Calculated properties

Formula; Case; Functional; Remark; Decades of uptake selectivity, TiN(100) over SiO₂, at 150 °C; Decades of uptake selectivity, TiN(100) over SiO₂, at 250 °C
adsorbate-free TiN(100) paired with non-crystalline SiO₂ bearing 4.1 OH per square nanometre; "initial uptake of Mo(C6H6)2 after the inhibitor acetic acid (100 Pa; a layer with a one-molecule gap in each cell wherever it stays), precursor at 10 Pa"; transition-state theory on r2SCAN+rVV10 (no better than guessing on published processes); "this method missed its lab check on sticking probabilities; first steps on ideal surfaces, not a film's selectivity; one patch of a glass that a learned potential made; the slab has a lower form; this approach missed its lab check on selectivity; uptake on SiO2 is rough; uptake on TiN(100) is rough"; -15.7; -12.5